First-principles data

CdHgSSe (space group No. 156) / r2SCAN meta-GGA / cell length a: 4.274 Å / cell parameter along the c axis: 6.965 Å / mass density: 6.391 g/cm³ / average nearest-neighbor distance: 2.585 Å / shortest interatomic distance: 2.554 Å
Al3Sb2P (space group No. 119) / DFT (PBE) / cell length a: 4.234 Å / cell parameter along the c axis: 17.93 Å / mass density: 3.671 g/cm³ / average nearest-neighbor distance: 2.563 Å / shortest interatomic distance: 2.468 Å